First-principles data

At the PBEsol level, tetragonal Cs2MgI2Cl2 [No. 139] (uniaxial [100] strain of -2.25%, laterally clamped) shows a min. optical phonon freq. at Γ (imag. as negative) of 34.87 1/cm, a mean electronic dielectric constant ε∞ of 3.338 and a n_avg (long-wavelength limit, mean over directions) of 1.827.
At the r2SCAN level, FrScTe2 [P63/mmc] shows a min. optical phonon freq. at Γ (imag. as negative) of 30.30 1/cm, a mean electronic dielectric constant ε∞ of 7.121 and a n_avg (long-wavelength limit, mean over directions) of 2.669.
At the PBEsol level, orthorhombic AgAl3 [No. 59] shows an electron-phonon coupling parameter of 0.335 and an electron mean free path at 300 K of 18.80 nm.
According to PET-OMat-S+D3(BJ) (machine-learned potential), cubic KBaAs [No. 216] has a longitudinal wave speed cL in a polycrystal of 3.135 km/s, a polycrystalline transverse sound velocity of 1.547 km/s and a Debye temperature (elastic) of 152.6 K.
At the PBEsol level, MgY2ZrN4 [I-42m] shows a min. optical phonon freq. at Γ (imag. as negative) of 171.6 1/cm, a mean electronic dielectric constant ε∞ of 6.550, a n_avg (long-wavelength limit, mean over directions) of 2.559 and a signed birefringence (nε − nω) of 0.053.
At the HSE06 level, Cs2PbF6 [P-3m1] (at 3 GPa) shows a theoretical VBM–CBM gap of 5.9 eV.
At the SCAN+rVV10 level, cubic MgY3C [No. 221] shows a cell volume per atom of 25 Å³/atom.
According to MACE-MPA-0 (machine-learned potential), monoclinic Sr4Sn4As3P [No. 8] has a cell volume per atom of 29 Å³/atom.
At the MACE-MPA-0 (machine-learned potential) level, trigonal Ca2GdO3 [No. 164] (remark: not the ground state; without LO-TO splitting) shows a highest optical phonon frequency at Γ of 362 1/cm.
According to HSE06, tetragonal CdZn2Ga [No. 123] (remark: without LO-TO splitting) has a highest optical phonon frequency at Γ of 237 1/cm.
At the MS1 level, SrPdO3 [P63mc] shows a theoretical VBM–CBM gap of 2.2 eV.
At the r2SCAN level, CsClF6 [R-3] (+1.6% biaxial strain in the (0001) plane) shows a unit cell dimension a of 7.903 Å, a unit-cell edge length c of 7.846 Å, a calculated density of 3.314 g/cm³, an average nearest-neighbor distance ⟨dNN⟩ of 1.971 Å, a shortest Cl–neighbor distance in the first coordination shell of 1.797 Å and a longest Cl bond length in the first coordination shell of 1.797 Å.
At the HSE06 level, rhombohedral ZnGeS3 [No. 148] shows a calculated density of 3.795 g/cm³, an average nearest-neighbor distance ⟨dNN⟩ of 2.295 Å, a unit cell dimension a of 6.108 Å, a unit-cell edge length c of 19.03 Å and a S-site bond length averaged over the 3 nearest neighbours of 2.356 Å.
According to PBEsol, monoclinic Ag2BiAsO6 [No. 5] (uniaxial strain ∥ [100]: +1.2%) has a min. optical phonon freq. at Γ (imag. as negative) of 67.63 1/cm.
At the r²SCAN+D3(BJ)-ATM level, Li2AcBSe2S2 [Fmm2] shows a formation energy from the elements of -1.5 eV atom⁻¹.
According to rev-vdW-DF2, orthorhombic In3GaPSb3 [No. 38] has a density of electronic states g(E) within roughly 0.4 eV on either side of the Fermi level of 0.141 states/eV per atom.